crystal & symmetry & functional & remark & ΔH$_f$ [eV per atom] \\
\hline
TiVMoN3 & P3m1 & DFT-LDA & doubtful: it includes the strain energy of another functional's geometry & -1.40 \\
tetragonal Li$_2$Na$_2$OI$_2$ & I4/mmm & PBEsol+D3 & - & -1.64 \\